K2BaPb3O8 (space group R3m) was studied in DFT (r2SCAN), where its Pb 6p orbital occupancy per atom equals 0.9, its occupied Pb 6p band centre relative to the VBM equals -2.75 eV, its O 2p orbital occupancy per atom equals 5.0 and its occupied O 2p band centre relative to the VBM equals -1.39 eV.
NdTbBr₅ (space group No. 11) was studied in r²SCAN+rVV10, where its effective mass of electrons equals 1.80 m0.